Simulation summary

formula	symmetry	theory	energy of mixing from Sc2InAlN4 and Sc2InGaN4 in the Pmm2 structure [meV/atom]
orthorhombic GaAlIn₂Sc₄N₈	#42	DFT-PBEsol	-1.405